* Ti2Ru4Ni2Al3Si (I4mm), -2% (001) biaxial strain: r2SCAN theoretical band gap 0.0 eV
* LiAg2TaSe4 (I-4), -1.5% uniaxial strain parallel to [100]: PBEsol V/N 25 Å^3/atom
* Cd5BeS3Te3 (Cm), -2.4% biaxial strain in the (001) plane: r2SCANh theoretical band gap 1.7 eV
* Cu2CrGeSe4 (Pmn21): MACE-MPA-0 (machine-learned potential) modulus of rigidity (Hill average) 11.07 GPa, polycrystalline Young's modulus (Hill) 31.15 GPa, polycrystalline Poisson's ratio ν (Hill average) 0.407, polycrystalline longitudinal sound velocity 3.698 km s⁻¹, transverse elastic wave velocity in the polycrystal 1.467 km s⁻¹, Debye temperature from elastic wave velocities 174.3 K